DFT results

iron cobalt boride FeCo3B4 (space group Pm) by r2SCAN meta-GGA (remark: the magnetic order is undecided) -> total magnetic moment per atom 0.13 Bohr magnetons per atom